reaction Al(C2H5)(acac)* → Al(acac)* + C2H5* on Al/Ir-terminated IrAl(110), acac: acetylacetonate by harmonic transition-state theory on optB88-vdW//rev-vdW-DF2 (remark: the same calculation in rev-vdW-DF2 missed its lab check on barriers) → log10 of the forward rate constant in s⁻¹ (200 °C) 5.5, log10 of the forward rate constant in s⁻¹ (300 °C) 7.2, log10 of the forward rate constant in s⁻¹ (400 °C) 8.4, log10 of the backward rate constant in s⁻¹ (300 °C, per site at unit coverages) 6.2
cyclo[CCCHCHCH](ads) → CCHCHCHC(ads) on the Si-terminated (111) surface of NiSi2 by harmonic transition-state theory on optB88-vdW//rev-vdW-DF2 (remark: the same calculation in rev-vdW-DF2 missed its lab check on barriers) → log10 of the forward rate constant in s⁻¹ (200 °C) -12.8, log10 of the forward rate constant in s⁻¹ (300 °C) -8.1, log10 of the forward rate constant in s⁻¹ (400 °C) -4.8